Calculated properties

With HISS, we obtain for a (010)-oriented NbW2Mo surface (space group Immm) (6.7 Å film) a density of states within about 0.2 eV of the Fermi energy of 0.741 states/eV per atom.

Calculations on a (110)-oriented Rb2TeO2F4 surface (space group C2/m) (20.7 Å film) with HSE yield a calculated minimum direct energy gap of 5.206 eV.

With PET-OMat-S (machine-learned potential), we obtain for V2OH2F2 (space group C2/c) (remark: doubtful: the cell and its end members may not have kept one structure) an E_mix (ref. V2OF4 and V2OH4, both C2/c) of 23.87 meV/atom.

Calculations on a neutral Ca vacancy (12-fold site) in Ca2La2Ru (space group P4/mmm) (30-atom cell) with HSE yield a density of states within about 0.4 eV of the Fermi energy of 0.770 states/eV per atom.

With CAM-B3LYP, we obtain for a cobalt substitutional on tantalum (Co_Ta) in M-type LuTaO4 (1 in 4) a calculated max. energy gap near EF of 5.098 eV, a calculated occupied-unoccupied gap of 5.098 eV, a total magnetic moment per cell of 2 Bohr magnetons and a maximum site-projected spin moment of 0.660 Bohr magnetons.

Calculations on a neutral vacancy on the selenium sublattice (V_Se) (site 1 of 2) in Cd3ZnSe2Te2 (space group R3m) (32-atom cell, from the pure elements) with r²SCAN yield an energy of formation of 3.30 eV.

Calculations on a nanosheet of In2Sb4Te9 (space group Cm) (2 layers) with vdW-DF yield a directionally averaged hole effective mass (harmonic mean) of 0.398 m0.

With N12, we obtain for PtCu2Ni4 (space group P-1) (remark: doubtful: it includes the strain energy of another functional's geometry) an E_mix (ref. PtNi6 and PtCu6, both R-3) of 18.90 meV/atom.

Calculations on a cadmium substitutional on mercury (Cd_Hg) in AgHg2InTe4 (space group I-42m) (1 in 8) with GGA-PBEsol yield a substitutional energy of -0.45 eV.

Calculations on the (100) surface of Pt5Ge2 (space group C2/c) (10.7 Å film) with GGA-PBEsol yield an electron work function of 4.99 eV.

Calculations on a (010)-oriented KNa2P surface (space group Pmmn) (6.4 Å film) with r2SCAN+D3(BJ) yield a surface formation energy of 0.44 J/m^2.

With MEAM (force field), we obtain for a (100)-oriented TiNi8 surface (space group I4/mmm) (14.9 Å film) a surface formation energy of 1.96 J/m^2.

Calculations on a (001)-oriented AuSnSb surface (space group P2_13) (10.0 Å film) with HSE yield a calculated band gap of 0.00 eV.

Calculations on Ta5W2VC8 (space group Cm) with r²SCAN yield a unit-cell edge length a of 10.32 angstrom, a lattice constant b of 3.110 angstrom and a unit-cell edge length c of 10.86 angstrom.

Calculations on ScFeSi (space group P4/nmm) with HSE12s yield a density of states within about 0.2 eV of the Fermi energy of 0.568 states/eV per atom.

With HSE, we obtain for the (010) surface of MgHg2Te3 (space group Imm2) (6.9 Å film) a calculated minimum direct energy gap of 1.977 eV.

With r²SCAN, we obtain for a (100)-oriented Nb6WPd surface (space group I4/mmm) (11.4 Å film) an average nearest-neighbor distance ⟨dNN⟩ of 2.737 angstrom, a film thickness measured between the outermost atomic centers of 9.254 angstrom and a minimum nearest-neighbour distance of 2.677 angstrom.

Calculations on Sr3Au2Ge2 (space group C2/m) with r²SCAN yield a volume of 27.9 Å^3/atom.

With r²SCAN, we obtain for a (10-10)-oriented K5CuSb2 surface (space group R-3m) (8.5 Å film) an electron work function of 2.48 eV.

With r²SCAN, we obtain for a neutral vacancy on the carbon sublattice (V_C) (site 1 of 6) in GeSi3C3Sn (space group P1) (32-atom cell) a mean radial displacement of the defect's first coordination shell (positive outward) of 0.105 angstrom and a greatest distance moved by any host atom of 1.225 angstrom.

With HSE, we obtain for a (10-10)-oriented Ga2AlAs3 surface (space group P31m) (18.0 Å film) an average nearest-neighbor distance ⟨dNN⟩ of 2.443 angstrom, a film thickness measured between the outermost atomic centers of 16.44 angstrom and a minimum nearest-neighbour distance of 2.403 angstrom.

Calculations on a molybdenum substitutional on tantalum (Mo_Ta) in HfTaAg (space group P4/nmm) (1 in 8) with HSE yield a substitutional energy of -0.27 eV.

With r²SCAN, we obtain for a rhenium substitutional on manganese (Re_Mn) in Sc3Zr3MnSb2 (space group P-62m) (25% Re) a density of states within about 0.4 eV of the Fermi energy of 0.840 states/eV per atom, a spin polarization around the Fermi energy of 25.31 %, a total magnetic moment per cell of 8.317 Bohr magnetons and a maximum site-projected spin moment of 3.176 Bohr magnetons.

With MS-PBEl, we obtain for Cl substituting for N in LaNiN (space group P42/mmc) (1 in 8) (remark: doubtful: it includes the strain energy of another functional's geometry) a substitutional energy of 1.51 eV.